Computed values

Formula & Symmetry & System & Method & Remark & Result \\
\hline
rhombohedral Cu$_{2}$Co$_{5}$ & R$\bar{3}$m & - & DFT (PBEsol) & - & elastic constant C$_{13}$ 113.0 GPa; elastic constant C$_{33}$ 391.3 GPa; elastic constant C$_{44}$ 81.24 GPa; largest atomic spin magnetic moment 1.642 Bohr magnetons; polycrystalline Poisson's ratio ν (Hill average) 0.304; polycrystalline longitudinal elastic wave velocity v$_{l}$ 6.058 km s⁻¹ \\
Hf2ZrS4Se2 & Cm & sheet, 2 layers & MGGAC & - & calculated minimum direct band gap 1.470 eV \\
Ti3W4 & R-3m & - & PET-OMAD-S (machine-learned potential) & - & VRH shear modulus G 48.40 GPa; E$_{Hill}$ 134.2 GPa; elastic constant C$_{11}$ 267.9 GPa; elastic constant C$_{12}$ 167.5 GPa; elastic constant C$_{13}$ 158.7 GPa; elastic constant C$_{33}$ 265.0 GPa \\
ZrNiGe & P4/nmm & As substituting for Ge, 1 in 8 & r2SCAN meta-GGA & - & a-axis lattice constant 3.841 Å; c lattice constant 6.407 Å; average nearest-neighbor distance at the 9-coordinate dopant site 2.633 Å; volumetric strain based on volume per atom -0.184 % \\
Ca2Rh3As & R-3m & neutral As vacancy, 24-atom cell, from the pure elements & DFT (PBEsol) & - & energy of formation 3.98 eV \\
tetragonal Cd$_{5}$SSe$_{4}$ & I$\bar{4}$m2 & (100) slab, 8.5 Å thick & optB86b-vdW & - & E$_{vac}$ − E$_{VBM}$ 5.83 eV \\
Ba2CuO3 & Immm & Re substituting for Cu, 1 in 5 & HSE06 hybrid DFT & doubtful: it includes the strain energy of another functional's geometry & substitution energy E$_{sub}$ -2.09 eV \\
tetragonal Al$_{2}$NiB$_{2}$ & P4/mbm & - & r2SCAN meta-GGA & - & DOS near E$_{F}$ (about ±0.4 eV) 0.275 states/eV per atom \\
orthorhombic Zn$_{2}$Hg$_{2}$CdSe$_{5}$ & Imm2 & (100) slab, 6.2 Å thick & HSE06 hybrid DFT & - & E$_{vac}$ − E$_{VBM}$ 5.72 eV \\
rhombohedral Al$_{2}$Ga$_{4}$PAs$_{5}$ & R3 & substitutional antimony on the phosphorus site, on 1 of 4 sublattice sites & rVV10 & doubtful: it includes the strain energy of another functional's geometry & substitution energy E$_{sub}$ 0.75 eV \\
monoclinic PdV$_{5}$ & C2/m & (100) slab, 17.7 Å thick & SevenNet-l3i5 (machine-learned potential) & - & surface energy per unit area 2.92 J/m^2 \\
tetragonal CuAu$_{2}$Ta & P4/mmm & - & DFT (PBEsol) & without LO-TO splitting & highest-frequency Γ mode without LO–TO splitting 194 cm⁻¹ \\
InBN2 & I-42d & (110) surface, 7.9 Å film & MGGAC & - & calculated VBM–CBM gap 1.32 eV \\
cubic ScRbCs$_{2}$F$_{6}$ & Fm$\bar{3}$m & (110) slab, 6.6 Å thick & HSE06 hybrid DFT & - & conduction band minimum below the vacuum level 1.21 eV \\
GaAlPSb & Cm & - & DFT (PBEsol) & doubtful: the gap is so narrow that the bands may be inverted & electron band mass 0.21 m0 \\
tetragonal Ni$_{2}$PdCo & I$\bar{4}$m2 & (100) slab, 5.4 Å thick & DFT (PBEsol) & - & total magnetic moment per atom 0.93 μB per atom \\